Computed values

According to PBEsol, tetragonal hafnium iron palladium phosphide Hf2FePdP2 [P-4m2] has an electron effective mass m* of 0.34 m0.
According to r2SCAN, tetragonal magnesium tin oxide Mg2SnO4 [I-42d] (remark: doubtful) has a hole effective mass (harmonic mean over directions) of 2.978 m0.
At the PBEsol level, trigonal rubidium copper indium fluoride RbCuInF6 [P312] shows a reflectance R at λ = 589 nm of 4.535 %, a refractive index at 589 nm of 1.541, an extinction coefficient κ (λ = 589 nm) of 0.000, a refractive index at 193 nm of 1.669 and an extinction coefficient κ (λ = 193 nm) of 0.231.
According to r2SCAN, tetragonal SrLaRu2Pb2 intermetallic [P4mm] (remark: doubtful: the average over energy may be far from the value at the Fermi level itself, and can even change the other way) has a density of states within about 0.2 eV of the Fermi energy of 0.734 states/eV per atom.
According to SevenNet-l3i5 (machine-learned potential), trigonal tantalum titanium oxide TaTi2O6 [P312] has a shear modulus (VRH average) of 87.77 GPa, an E_VRH of 226.0 GPa, a second-order elastic constant C11 of 317.8 GPa, a second-order elastic constant C12 of 130.9 GPa, a second-order elastic constant C13 of 121.5 GPa and a second-order elastic constant C33 of 233.0 GPa.
At the PET-OMat-S (machine-learned potential) level, tetragonal Ti2MnIr2NiAl2 [P-4m2] shows an E_form of -0.81 eV atom⁻¹.
According to BEEF-vdW, KUCuS3 [Cmcm] has a density of states within about 0.4 eV of the Fermi energy of 0.644 states/eV per atom, a spin polarization near the Fermi level of 99.57 % and a largest local spin magnetic moment μ_spin of 2.054 Bohr magnetons.
At the MACE-MPA-0 (machine-learned potential) level, Pd3Pt2Ni3 [R3m] (at 16 GPa) shows a cell volume per atom of 13.1 Å³ per atom.